DFT results

[PBEsol] Hf4PtPd in P4/mmm: mean density of states in a window of roughly ±0.2 eV centred on EF = 0.532 states/eV per atom
[PET-OMAD-S (machine-learned potential)] AgMg2AlSe4 in I-42m: Voigt–Reuss–Hill shear modulus = 16.02 GPa, E_Hill = 43.55 GPa, C11 = 66.35 GPa, C12 = 45.91 GPa, C13 = 44.28 GPa, C33 = 63.23 GPa
[r2SCAN] CuAuIn in Imma: bulk elastic modulus = 93 GPa
[HSE06] Pt2Cu5Ni in I4/mmm: V/N = 12.6 Å³ per atom
[r2SCAN] K2SrZn2S4 in C2/m: lowest ω_opt(Γ) (< 0 if imaginary) = 57.82 cm^-1
[LDA] CuGaSeS in Cc: hole eff. mass (directional harmonic avg.) = 0.259 m0, Voigt–Reuss–Hill shear modulus = 33.19 GPa, E_Hill = 88.13 GPa, ω_max(Γ) of the simulation cell = 357.8 cm^-1, E_mix (ref. CuGaSe2 and CuGaS2, both I-42d) = 0.653 meV per atom, νH = 0.328
[HSE06] Na2HgS2 in I4/mmm: theoretical energy gap = 2.60 eV
[HSE06] AgCu2I4 in P-42m, (001) in-plane biaxial strain of +2.4%: V/N = 33.6 Å³ per atom
[PBEsol] Ba4SiGeO8 in Pmn21: static εr = 18.8
[PBEsol] GeSi6C in P3m1, lattice parameters set to SnSi6C values (remark: without LO-TO splitting): highest Γ-point phonon frequency = 596 cm^-1
[rev-vdW-DF2] Nb8Ir in I4/mmm: mean density of states in a window of roughly ±0.2 eV centred on EF = 0.814 states/eV per atom
[LDA] KNaAg2C4N4 in P2/m, P = 8 GPa: theoretical energy gap = 1.49 eV